First-principles data

At the r²SCAN level, CaCu5-type Cu₅Sr shows a 300 K resistivity of 8-nm-wide square nanowires from r2SCAN, corrected for spin-orbit interaction where applicable of 13.2 μΩ·cm, a Drude relaxation time at 300 K (r2SCAN, with any spin-orbit correction) of 13.8 fs, a phonon-limited resistivity at 77 K from the Ziman formula (r2SCAN, including any spin-orbit correction) of 1.80 μΩ·cm, a Drude plasma energy at the r2SCAN level, with any correction for the spin-orbit interaction of 5.88 eV, a (1/ρ)(dρ/dT) of the phonon-limited resistivity at 300 K in r2SCAN with any SOC correction of 0.354 % per K and an electrical resistivity anisotropy ratio (max/min) of 2.04. At the r²SCAN level, Zr₈ON₄ in P-4m2 (spin-orbit: if heavy) shows a 300 K resistivity of 8-nm-wide square nanowires from r2SCAN, corrected for spin-orbit interaction where applicable of 71.5 μΩ·cm. At the r²SCAN level, LaPd3Se4 in Pm-3n shows a 300 K resistivity of 8-nm-wide square nanowires from r2SCAN, corrected for spin-orbit interaction where applicable of 107.6 μΩ·cm, a Drude scattering time τ at 300 K of 10.81 fs, a phonon-limited resistivity at 77 K from the Ziman formula (r2SCAN, including any spin-orbit correction) of 15.89 μΩ·cm, a ħω_p (r²SCAN) of 2.43 eV, a (1/ρ)(dρ/dT) of the phonon-limited resistivity at 300 K in r2SCAN with any SOC correction of 0.346 % per K and a maximum-to-minimum directional resistivity ratio from r2SCAN with any spin-orbit coupling correction of 1.00. According to r²SCAN, AlB2-type vanadium diboride has a 300 K resistivity of 8-nm-wide square nanowires from r2SCAN, corrected for spin-orbit interaction where applicable of 13.8 μΩ·cm, a Drude relaxation time at 300 K (r2SCAN, with any spin-orbit correction) of 16.0 fs, a phonon-limited resistivity at 77 K from the Ziman formula (r2SCAN, including any spin-orbit correction) of 0.31 μΩ·cm, a Drude plasma energy at the r2SCAN level, with any correction for the spin-orbit interaction of 6.16 eV, a (1/ρ)(dρ/dT) of the phonon-limited resistivity at 300 K in r2SCAN with any SOC correction of 0.494 % per K and a maximum-to-minimum directional resistivity ratio from r2SCAN with any spin-orbit coupling correction of 1.43. According to r²SCAN, Ni₃SrGe₂ in P6₃/mmc has a 300 K resistivity of 8-nm-wide square nanowires from r2SCAN, corrected for spin-orbit interaction where applicable of 15.1 μΩ·cm, a Drude relaxation time at 300 K (r2SCAN, with any spin-orbit correction) of 16.4 fs, a phonon-limited resistivity at 77 K from the Ziman formula (r2SCAN, including any spin-orbit correction) of 2.24 μΩ·cm, a ħω_p (r²SCAN) of 4.86 eV, a (1/ρ)(dρ/dT) of the phonon-limited resistivity at 300 K in r2SCAN with any SOC correction of 0.355 % per K and a maximum-to-minimum directional resistivity ratio from r2SCAN with any spin-orbit coupling correction of 26.05. According to r²SCAN, YCu2Ge2 in I4/mmm has a 300 K resistivity of 8-nm-wide square nanowires from r2SCAN, corrected for spin-orbit interaction where applicable of 36.7 μΩ·cm, a Drude relaxation time at 300 K (r2SCAN, with any spin-orbit correction) of 15.3 fs, a phonon-limited resistivity at 77 K from the Ziman formula (r2SCAN, including any spin-orbit correction) of 2.37 μΩ·cm, a Drude plasma energy at the r2SCAN level, with any correction for the spin-orbit interaction of 4.76 eV, a (1/ρ)(dρ/dT) of the phonon-limited resistivity at 300 K in r2SCAN with any SOC correction of 0.358 % per K and a maximum-to-minimum directional resistivity ratio from r2SCAN with any spin-orbit coupling correction of 1.15. According to r²SCAN, SrCu4Si in Cmmm has a 300 K resistivity of 8-nm-wide square nanowires from r2SCAN, corrected for spin-orbit interaction where applicable of 18.9 μΩ·cm, a Drude relaxation time at 300 K (r2SCAN, with any spin-orbit correction) of 9.6 fs, a phonon-limited resistivity at 77 K from the Ziman formula (r2SCAN, including any spin-orbit correction) of 2.33 μΩ·cm, a ħω_p (r²SCAN) of 5.87 eV, a (1/ρ)(dρ/dT) of the phonon-limited resistivity at 300 K in r2SCAN with any SOC correction of 0.363 % per K and a maximum-to-minimum directional resistivity ratio from r2SCAN with any spin-orbit coupling correction of 2.02. According to r²SCAN, Rh₃TmC in Pm-3m has a 300 K resistivity of 8-nm-wide square nanowires from r2SCAN, corrected for spin-orbit interaction where applicable of 204.6 μΩ·cm, a Drude relaxation time at 300 K (r2SCAN, with any spin-orbit correction) of 56.8 fs, a phonon-limited resistivity at 77 K from the Ziman formula (r2SCAN, including any spin-orbit correction) of 4.33 μΩ·cm, a Drude plasma energy at the r2SCAN level, with any correction for the spin-orbit interaction of 1.78 eV, a relative temperature coefficient of the electron-phonon resistivity, d(ln ρ)/dT, at 300 K of 0.378 % per K and a maximum-to-minimum directional resistivity ratio from r2SCAN with any spin-orbit coupling correction of 1.00. According to r²SCAN, NiAl2 in I4/mmm has a 300 K resistivity of 8-nm-wide square nanowires from r2SCAN, corrected for spin-orbit interaction where applicable of 15.3 μΩ·cm, a Drude relaxation time at 300 K (r2SCAN, with any spin-orbit correction) of 15.7 fs, a phonon-limited resistivity at 77 K from the Ziman formula (r2SCAN, including any spin-orbit correction) of 0.74 μΩ·cm, a Drude plasma energy at the r2SCAN level, with any correction for the spin-orbit interaction of 6.50 eV, a (1/ρ)(dρ/dT) of the phonon-limited resistivity at 300 K in r2SCAN with any SOC correction of 0.394 % per K and a maximum-to-minimum directional resistivity ratio from r2SCAN with any spin-orbit coupling correction of 1.50. At the r²SCAN level, Y5Ti3N8 in R-3m shows a 300 K resistivity of 8-nm-wide square nanowires from r2SCAN, corrected for spin-orbit interaction where applicable of 57.2 μΩ·cm, a Drude relaxation time at 300 K (r2SCAN, with any spin-orbit correction) of 5.2 fs, a phonon-limited resistivity at 77 K from the Ziman formula (r2SCAN, including any spin-orbit correction) of 5.68 μΩ·cm, a Drude plasma energy at the r2SCAN level, with any correction for the spin-orbit interaction of 4.77 eV, a relative temperature coefficient of the electron-phonon resistivity, d(ln ρ)/dT, at 300 K of 0.401 % per K and a maximum-to-minimum directional resistivity ratio from r2SCAN with any spin-orbit coupling correction of 1.15. According to r²SCAN, RuCaSi₂ in P2₁/m has a 300 K resistivity of 8-nm-wide square nanowires from r2SCAN, corrected for spin-orbit interaction where applicable of 37.0 μΩ·cm, a Drude relaxation time at 300 K (r2SCAN, with any spin-orbit correction) of 12.2 fs, a phonon-limited resistivity at 77 K from the Ziman formula (r2SCAN, including any spin-orbit correction) of 3.52 μΩ·cm, a Drude plasma energy at the r2SCAN level, with any correction for the spin-orbit interaction of 3.86 eV, a (1/ρ)(dρ/dT) of the phonon-limited resistivity at 300 K in r2SCAN with any SOC correction of 0.385 % per K and an electrical resistivity anisotropy ratio (max/min) of 2.03. According to r²SCAN, Zn₃Ni in I4/mmm has a 300 K resistivity of 8-nm-wide square nanowires from r2SCAN, corrected for spin-orbit interaction where applicable of 19.5 μΩ·cm, a Drude relaxation time at 300 K (r2SCAN, with any spin-orbit correction) of 13.5 fs, a phonon-limited resistivity at 77 K from the Ziman formula (r2SCAN, including any spin-orbit correction) of 1.64 μΩ·cm, a Drude plasma energy at the r2SCAN level, with any correction for the spin-orbit interaction of 6.39 eV, a relative temperature coefficient of the electron-phonon resistivity, d(ln ρ)/dT, at 300 K of 0.352 % per K and a maximum-to-minimum directional resistivity ratio from r2SCAN with any spin-orbit coupling correction of 1.63. According to r²SCAN, Zr2Mo2C3 in C2/m has a 300 K resistivity of 8-nm-wide square nanowires from r2SCAN, corrected for spin-orbit interaction where applicable of 49.2 μΩ·cm, a Drude relaxation time at 300 K (r2SCAN, with any spin-orbit correction) of 9.6 fs, a phonon-limited resistivity at 77 K from the Ziman formula (r2SCAN, including any spin-orbit correction) of 3.26 μΩ·cm, a Drude plasma energy at the r2SCAN level, with any correction for the spin-orbit interaction of 4.01 eV, a (1/ρ)(dρ/dT) of the phonon-limited resistivity at 300 K in r2SCAN with any SOC correction of 0.432 % per K and a maximum-to-minimum directional resistivity ratio from r2SCAN with any spin-orbit coupling correction of 1.52. At the r²SCAN level, Ti4CN in P21/c shows a 300 K resistivity of 8-nm-wide square nanowires from r2SCAN, corrected for spin-orbit interaction where applicable of 44.9 μΩ·cm, a Drude relaxation time at 300 K (r2SCAN, with any spin-orbit correction) of 13.4 fs, an electron-phonon resistivity at 77 K in the Ziman approximation of 2.10 μΩ·cm, a Drude plasma energy at the r2SCAN level, with any correction for the spin-orbit interaction of 3.50 eV, a (1/ρ)(dρ/dT) of the phonon-limited resistivity at 300 K in r2SCAN with any SOC correction of 0.439 % per K and a maximum-to-minimum directional resistivity ratio from r2SCAN with any spin-orbit coupling correction of 1.35. According to r²SCAN, rock-salt titanium(III) nitride has a 300 K resistivity of 8-nm-wide square nanowires from r2SCAN, corrected for spin-orbit interaction where applicable of 21.1 μΩ·cm, a Drude relaxation time at 300 K (r2SCAN, with any spin-orbit correction) of 4.8 fs, an electron-phonon resistivity at 77 K in the Ziman approximation of 1.19 μΩ·cm, a Drude plasma energy at the r2SCAN level, with any correction for the spin-orbit interaction of 7.86 eV, a (1/ρ)(dρ/dT) of the phonon-limited resistivity at 300 K in r2SCAN with any SOC correction of 0.435 % per K and a maximum-to-minimum directional resistivity ratio from r2SCAN with any spin-orbit coupling correction of 1.00. According to r²SCAN, Mo₃Nb₃Ge₂ in R32 (spin-orbit: if heavy) has a 300 K resistivity of 8-nm-wide square nanowires from r2SCAN, corrected for spin-orbit interaction where applicable of 65.3 μΩ·cm.